| formula | symmetry | case | method | calculated band gap [eV] |
|---|---|---|---|---|
| Ge3N4 (germanium nitride) | P31c | - | TPSS | 2.37 |
| pyrochlore lutetium pyrogermanate | - | - | PBE0 | 5.98 |
| Ag2NiSn | Fm-3m | at p = 6 GPa | r²SCAN+rVV10 | 0.00 |
| Ga5InN6 | P2/m | - | r2SCAN | 0.54 |